Calculated properties

We ran HSE12+SOC on Cu₂MgS₂SiTe₂ (Fmm2, no. 42) and found that its volume is 23.0 Å³/atom.
We ran r2SCAN on Ba₃CoO₆ (C2/m, no. 12) and found that its volume is 15.8 Å³/atom.